DFT results

crystal	symmetry	case	method	remark	result
NbAl5	P-62c	-	isotropic Eliashberg theory in PBEsol	-	superconducting temperature by isotropic Eliashberg theory 6.5 K
ordered ScGaTi2Ta0.25Nb0.75SbO12	Cm	(111) face	r²SCAN	-	surface energy 1.40 J/m2
ErZr3Ru4	Im-3m	-	r²SCAN+U	-	volume 17.7 Å³/atom
La3ThO5N	P-3m1	-	HSE06	-	volume 16.3 Å³/atom
CdZn2TeIBr3	Imm2	-	r²SCAN	-	calculated band gap 1.97 eV
La2BiSbO4Se2	Amm2	-	r²SCAN	-	volume 19.0 Å³/atom
TiFe	Pm-3m	wavelength: 633, thickness: 10	r²SCAN, from the optical spectrum	-	plasma energy of the free electrons 3.70 eV
Mo2TcC	R-3m	spin-orbit: if heavy	r²SCAN	-	logarithmic mean energy of the phonons that couple in r2SCAN, with any correction for spin-orbit coupling 13.7 meV; London penetration depth without defects in r2SCAN, with any correction for spin-orbit coupling 54 nm; coherence length without defects in r2SCAN, with any correction for spin-orbit coupling 15 nm; spread of the superconducting gap over the Fermi surface in r2SCAN, with any correction for spin-orbit coupling 28 %; product of λ and the phonons' mean square energy in r2SCAN, with any correction for spin-orbit coupling 571 meV²; thermodynamic critical field at 0 K 294 mT
Tl2SrTe2	R-3m	-	rev-vdW-DF2	-	energy of formation -0.86 eV/atom
YAuTe2	P3m1	temperature: 900, bands: hse06, carriers: holes, doping: 19	AMSET without the carriers' screening of phonons (r²SCAN's bands fitted to HSE06's, with spin-orbit coupling)	-	Seebeck coefficient with 10¹⁹ holes per cm³ at 900 K by AMSET 391 μV/K; peak power factor with holes at 900 K by AMSET 19.4 μW/(cm K²); peak power factor with holes at 900 K by AMSET along the best axis 20.0 μW/(cm K²); ratio of the best axis's peak power factor with holes at 900 K by AMSET to the worst axis's at that doping 1.1; peak figure of merit with holes at 900 K for an assumed lattice 0.94
Fe3GePo2	P6_3/mmc	-	r²SCAN	the magnetic order is undecided	largest atomic moment 2.80 μB; magnetisation 0.66 T; size of the spin polarisation at Fermi level 2 %; lead of parallel spins over the best other order 2 meV per magnetic atom
ZnHf2Se4	Fd-3m	-	r²SCAN	-	density 7.55 g/cm³; energy above competing phases 121 meV/atom; cohesive energy 4.69 eV/atom; states at Fermi level 0.54 per eV per atom
WTcSiP	Pmm2	(012) surface	r²SCAN	-	surface energy 2.27 J/m2
AgHg2InS4	I-42m	-	r²SCAN	-	density 6.17 g/cm³; energy above competing phases 17 meV/atom; cohesive energy 2.64 eV/atom
Cd5OS4	I-4m2	-	r²SCAN+rVV10	-	volume 22.8 Å³/atom
Na4Pd2O	I4/mmm	(110) face	r²SCAN	-	work function 2.06 eV